Simulation summary

| formula | case | functional | remark | log10 rate constant (cm3 molecule-1 s-1, 100 °C, high-P limit) | log10 rate constant (cm3 molecule-1 s-1, 200 °C, high-P limit) | log10 rate constant (cm3 molecule-1 s-1, 300 °C, high-P limit) | log10 rate constant (cm3 molecule-1 s-1, 400 °C, high-P limit) |
|---|---|---|---|---|---|---|---|
| gas-phase oxidative addition Pt(acac)2 + Si2H6 → Pt(SiH3)2(acac)2 | acac: acetylacetonate | transition-state theory with Eckart tunneling on PW6B95-D3(BJ)//ωB97X-D3(BJ) | the same calculation in ωB97M-V missed its lab check on rates; may be far slower at low pressure | -28.8 | -25.7 | -23.6 | -22.2 |
| gas-phase conversion of TiF4 to Ti(NH2NH)F3 via protonolysis by N2H4 with release of HF | - | transition-state theory with Eckart tunneling on r2SCAN-D4//ωB97X-D3(BJ) | the same calculation in ωB97M-V missed its lab check on rates | -17.8 | -17.0 | -16.4 | -15.9 |